Al<sub>3</sub>InP<sub>4</sub> (#215), Bi dopant on an Al site, ordered alloy
functional: r2SCAN with HSE06 band edges
zero phonon line (electron capture at charge +1): 1.24 eV
relaxation energy (electron capture at charge +1): 0.18 eV
mean phonon energy (electron capture at charge +1): 42 meV
lower bound on the Huang Rhys factor (electron capture at charge +1): 4.3
classical barrier to nonradiative capture (electron capture at charge +1): 1.52 eV
emission width at 300 K (electron capture at charge +1): 0.25 eV

CdMg<sub>3</sub>Te<sub>4</sub> (#215), Pt dopant on a Mg site, ordered alloy
functional: HSE
zero phonon line (hole capture at charge -1): 1.54 eV
relaxation energy (hole capture at charge -1): 0.29 eV
mean phonon energy (hole capture at charge -1): 17 meV
lower bound on the Huang Rhys factor (hole capture at charge -1): 16.5
classical barrier to nonradiative capture (hole capture at charge -1): 1.38 eV
emission peak if radiative (hole capture at charge -1): 1.26 eV

HfSiO4 (I41/amd), interstitial Ta
functional: r2SCAN with HSE06 band edges
remark: a lower state may be missing; an unsure finite-size correction
zero phonon line (hole capture at charge +2): 3.79 eV
relaxation energy (hole capture at charge +2): 1.18 eV
mean phonon energy (hole capture at charge +2): 66 meV
classical barrier to nonradiative capture (hole capture at charge +2): 1.44 eV
emission width at 300 K (hole capture at charge +2): 0.71 eV

MgZn7Se8 (F-43m), Nb on Zn's site, an ordered alloy, on the 4b site with 4 Se neighbours at a mean 2.47 Å
functional: r2SCAN with HSE06 band edges
zero phonon line (electron capture at charge +2): 1.94 eV
relaxation energy (electron capture at charge +2): 0.25 eV
mean phonon energy (electron capture at charge +2): 24 meV
lower bound on the Huang Rhys factor (electron capture at charge +2): 10.7
classical barrier to nonradiative capture (electron capture at charge +2): 2.80 eV
emission width at 300 K (electron capture at charge +2): 0.28 eV

luzonite AlAs<sub>4</sub>Ga<sub>3</sub>, Fe dopant on a Ga site, ordered alloy
functional: HSE
remark: this method missed its lab check on levels
zero phonon line (electron capture at charge 0): 1.22 eV
relaxation energy (electron capture at charge 0): 0.09 eV
emission peak if radiative (electron capture at charge 0): 1.13 eV
emission width at 300 K (electron capture at charge 0): 0.16 eV

zinc-blende CdTe (F-43m), As on Te's site
functional: HSE
remark: not converged with the cell's size; not checked against measurements
zero phonon line (electron capture at charge 0): 1.32 eV
relaxation energy (electron capture at charge 0): 0.19 eV
mean phonon energy (electron capture at charge 0): 17 meV
lower bound on the Huang Rhys factor (electron capture at charge 0): 11.0
classical barrier to nonradiative capture (electron capture at charge 0): 1.70 eV
emission peak if radiative (electron capture at charge 0): 1.13 eV

InAlP2 (P-4m2), C on Al's site
functional: DD-RSH-CAM
remark: a charge may not be stable; this method missed its lab check on levels
zero phonon line (hole capture at charge 0): 1.42 eV
relaxation energy (hole capture at charge 0): 0.81 eV
mean phonon energy (hole capture at charge 0): 15 meV
lower bound on the Huang Rhys factor (hole capture at charge 0): 53.9
classical barrier to nonradiative capture (hole capture at charge 0): 0.11 eV
emission peak if radiative (hole capture at charge 0): 0.61 eV

AlAs<sub>8</sub>Ga<sub>7</sub> (#216), P dopant on an Al site, ordered alloy
functional: r2SCAN with HSE06 band edges
zero phonon line (electron capture at charge +2): 0.87 eV
relaxation energy (electron capture at charge +2): 0.20 eV
mean phonon energy (electron capture at charge +2): 22 meV
lower bound on the Huang Rhys factor (electron capture at charge +2): 8.9
classical barrier to nonradiative capture (electron capture at charge +2): 0.57 eV
emission width at 300 K (electron capture at charge +2): 0.25 eV

S<sub>3</sub>SeZn<sub>4</sub> (#215), Ni dopant on a Zn site, ordered alloy
functional: r2SCAN with HSE06 band edges
remark: this method missed its lab check on levels
zero phonon line (hole capture at charge -1): 2.10 eV
relaxation energy (hole capture at charge -1): 0.25 eV
mean phonon energy (hole capture at charge -1): 25 meV
lower bound on the Huang Rhys factor (hole capture at charge -1): 9.8
classical barrier to nonradiative capture (hole capture at charge -1): 3.46 eV
emission width at 300 K (hole capture at charge -1): 0.28 eV

GaAlSb2 (P-4m2), Ru on Ga's site, an ordered alloy
functional: DD-RSH-CAM
zero phonon line (hole capture at charge -1): 0.64 eV
relaxation energy (hole capture at charge -1): 0.15 eV
mean phonon energy (hole capture at charge -1): 20 meV
lower bound on the Huang Rhys factor (hole capture at charge -1): 7.8
classical barrier to nonradiative capture (hole capture at charge -1): 0.39 eV
emission peak if radiative (hole capture at charge -1): 0.49 eV

zinc-blende AlP (#216), Bi dopant on a P site
functional: HSE
zero phonon line (electron capture at charge +1): 2.06 eV
relaxation energy (electron capture at charge +1): 0.34 eV
mean phonon energy (electron capture at charge +1): 43 meV
lower bound on the Huang Rhys factor (electron capture at charge +1): 8.0
classical barrier to nonradiative capture (electron capture at charge +1): 2.16 eV
emission peak if radiative (electron capture at charge +1): 1.72 eV

Al<sub>3</sub>GaP<sub>4</sub> (#215), Ba dopant on a Ga site, ordered alloy
functional: HSE
remark: not checked against measurements
zero phonon line (electron capture at charge 0): 1.36 eV
relaxation energy (electron capture at charge 0): 0.29 eV
mean phonon energy (electron capture at charge 0): 26 meV
classical barrier to nonradiative capture (electron capture at charge 0): 0.98 eV
emission peak if radiative (electron capture at charge 0): 1.07 eV
emission width at 300 K (electron capture at charge 0): 0.30 eV